When the (210) surface of Mn2NbSn (Fm-3m) is calculated with r²SCAN+rVV10, the E_surf is 1.78 J/m².

When the (001) facet of CsAgI₂ (cesium silver iodide) (C2/c, no. 15) is calculated with DFT (r2SCAN), the E_surf is 0.12 J/m².

When the (11-22) facet of CaSi₁₀N₁₄ (P3m1, no. 156) is calculated with DFT (r2SCAN) (remark: may be polar), the E_surf is 2.11 J/m².

We ran r²SCAN+rVV10 on the (112) facet of Rb₂KI₂ (rubidium potassium iodide) (P4/nmm, no. 129) and found that its E_surf is 0.17 J/m².